First-principles data

## Cu(111) without adsorbates, one impact of a neutral 25 eV H atom, incident along the normal, on a line that passes 0.71 Å from Cu at the top and 1.90 Å from Cu at the top, slab at 0 K
r²SCAN molecular dynamics results
remark: not checked against measurements; the slab is thin for this impact; one trajectory, not a mean; leaves out the loss to the electrons, which may be larger
exit angle of the transmitted H (from the normal): 4 degrees
scattering angle of the transmitted H (from its incident direction): 4 degrees